Formula	Space group	Case	Functional	Remark	Electron effective mass m* [m₀]
TaZrScO<sub>6</sub>	P4<sub>2</sub>nm, #102	under +2.25% shear between [001] and [110]	r2SCAN	doubtful	1.49